DFT results

PET-OMat-S (machine-learned potential) predicts that orthorhombic FeIn2 [Fddd] (remark: not the ground state; doubtful: it relaxed to a cell whose proportions differ from the given one's by over 8%; without LO-TO splitting) has a maximum zone-center phonon frequency (no LO-TO splitting) of 219 1/cm.
DFT (r2SCAN) gives cubic Cs2NaTiCl6 [Fm-3m] (at 6 GPa) (remark: doubtful: the average over energy may be far from the value at the Fermi level itself, and can even change the other way) an electronic density of states near the Fermi level (within about 0.2 eV) of 0.684 states/eV per atom.
HISS gives orthorhombic NiPtSi2 [Pmc21] a calculated band gap of 0.00 eV.
DFT-PBEsol gives cubic NbFe3 [Pm-3m] an electronic density of states near the Fermi level (within about 0.2 eV) of 1.082 states/eV per atom, a mean carrier speed at the Fermi energy of 3.472 10⁵ m/s, a spin polarisation near the Fermi level of -37.16 %, a Hill-averaged shear modulus GH of 88.62 GPa, a modulus of elasticity (Hill average) of 236.1 GPa and an elastic tensor component C11 of 295.3 GPa.